| crystal | symmetry | case | theory | remark | result |
|---|---|---|---|---|---|
| Ga3 La1 Rh1 (100) | I4mm, No. 107 | t$_{film}$ = 8.6 Å | HSE06 | - | density of states within about 0.2 eV of the Fermi level 0.430 states/eV per atom |
| CuO | P42/mmc | - | HISS | - | density of states within about 0.4 eV of the Fermi level 0.400 states/eV per atom |
| Cu1 Ga4 Ir3 Sr2 | P$\bar{4}$m2, No. 115 | point defect Ca$_{\mathrm{Sr}}$, 10% Ca substitution | r2SCAN+SOC | - | density of states within about 0.4 eV of the Fermi level 0.439 states/eV per atom |
| In3 Pt2 | - | (0001) slab, ca. 11 Å thick | optB88-vdW | - | density of states within about 0.2 eV of the Fermi level 0.358 states/eV per atom |
| Ag1 Cu1 S6 | C2/m, No. 12 | isolated sheet, 1-layer | r2SCAN+D3(BJ) | doubtful: the cell's symmetry or starting geometry may have kept it from a lower structure | formation energy 0.0 eV per atom |
| Hf1 Nb1 O4 | P$\bar{4}$2$_1$m, No. 113 | point defect P$_{\mathrm{O}}$ (next to 2 Hf and 1 Nb), sublattice concentration 1/16 | PBEsol | - | substitution energy 6.2 eV |
| Ag3 Pt1 | Pm$\bar{3}$m, No. 221 | point defect Au$_{\mathrm{Ag}}$, sublattice concentration 1/24 | HSE06 | - | substitution energy -0.1 eV |
| SrLa2Ag | P4mm | - | r2SCAN+SOC | - | density of states within about 0.4 eV of the Fermi level 1.162 states/eV per atom |